Simulation summary

Mg5ZnTe6 (P-31m) by LDA (VWN) (remark: doubtful: it includes the strain energy of another functional's geometry) → ΔH_mix relative to MgTe (P63/mmc) and ZnTe (P63/mmc) 15.49 meV atom⁻¹